Simulation summary

crystal, system, method, remark, "ΔBE (Si 2p, same atom, with defect minus without) [eV]"
SiO2-covered Si(001) (model #2), "Si atom (bonded to 1 H at 1.49 Å, 1 O at 1.64 Å and 2 Si at 2.32 to 2.47 Å; bonded to the added H; 1.5 Å into the Si from the interface) at interstitial H (charge 0; spin moment 1 μB; 1.9 Å into the Si from the interface) in a stack", r2SCAN ΔSCF on HSE06 geometries, atoms' shifts narrowly missed their lab check; one small model of the interface; the mean of any spin-split line; the frozen core made Si's shifts 12% too large in test molecules, -0.18